Simulation summary

With rev-vdW-DF2, we obtain for the transition state for diffusion of H into the ferromagnetic Co(0001) surface (weakest-bound H_ads of 5 per cell (10.5 atoms nm⁻²), between its minimum-energy sites on the surface and in the first 2.15 Å below, coadsorbates staying on the surface) a H vibrational frequency (lower of two transverse modes, frozen lattice) of 1687 cm-1 and a higher of the two H vibrational frequencies perpendicular to the path (host atoms fixed) of 1730 cm-1.
Calculations on the transition state for diffusion of H into the Si-terminated C49-TiSi2(021) surface (axes a < c < b, the most weakly bound atom of an adsorbed layer of 9.8 H atoms/nm² (8 per cell), with the others left on the surface, between its most stable site up to 2.37 Å deep and that 2.37 to 4.73 Å deep) with rev-vdW-DF2 (remark: the real surface would probably be partly covered by its own adatoms; the saddle leads to a state with another adatom moved) yield a H vibrational frequency (lower of two transverse modes, frozen lattice) of 841 cm-1 and a higher of the two H vibrational frequencies perpendicular to the path (host atoms fixed) of 1451 cm-1.
With rev-vdW-DF2, we obtain for atomic H on the Mo(111) surface (the most weakly bound atom of an adsorbed layer of 9.7 H atoms/nm² (5 per cell), with the others left on the surface, most stable site) a H vib. freq. (fixed host, min. of 3 modes) of 505 cm-1, a middle of the three vibrational frequencies of H (host atoms fixed) of 835 cm-1 and a ν_max(H) (highest of 3 modes, fixed host) of 1260 cm-1.
Calculations on an interstitial hydrogen impurity just beneath the (100) face of tungsten (1.2 × 10¹⁴ H atoms/cm², most stable position in the 2.15–4.3 Å depth range) with rev-vdW-DF2 yield a H vib. freq. (fixed host, min. of 3 modes) of 1123 cm-1, a middle of the three vibrational frequencies of H (host atoms fixed) of 1436 cm-1 and a ν_max(H) (highest of 3 modes, fixed host) of 1603 cm-1.
With r2SCAN, we obtain for an additional H atom in a-Ti47N33O20 (in one cell, at the highest saddle of the easiest endless path, with nearby atoms Ti 1.74, N 2.31, O 2.32 Å away) (remark: a learned potential made the glass; no mode is imaginary here, as the unstable one also moves the host) an ω_min of the three H vibrational modes in the frozen-host approximation of 264 cm-1, a H vibrational frequency (host atoms fixed, middle of three modes) of 928 cm-1 and a hydrogen vibrational wavenumber in the fixed host (highest of three modes) of 1591 cm-1.
With rev-vdW-DF2, we obtain for interstitial hydrogen beneath the stepped Rh(211) surface (1.4 × 10¹⁴ H atoms/cm², most stable position in the 2.15–4.3 Å depth range) a H vib. freq. (fixed host, min. of 3 modes) of 582 cm-1, a middle of the three vibrational frequencies of H (host atoms fixed) of 594 cm-1 and a ν_max(H) (highest of 3 modes, fixed host) of 619 cm-1.